DFT-PBEsol run on Zr₂CN (P4/mmm, No. 123), +1.2% biaxial strain in the (001) plane finished: average DOS within approximately ±0.2 eV of the Fermi level = 0.259 states/eV per atom, Fermi-surface average of vF = 7.813 10⁵ m/s
MACE-MPA-0 (machine-learned potential) run on Zn₂MgO₃ (Cm, No. 8), +1% uniaxial strain along [010] finished: V/N = 12 Å^3/atom